Simulation summary

tetragonal MgIn₂Ga₂ [P4/mbm, tetragonal] | PBEsol | density of electronic states g(E) within roughly 0.2 eV on either side of the Fermi level: 0.499 states/eV per atom
rhombohedral CdAlSbSe [R3m, rhombohedral] | HSE06 | calculated widest gap in the density of states around EF: 1.230 eV | calculated gap between the highest occupied and lowest unoccupied levels: 1.230 eV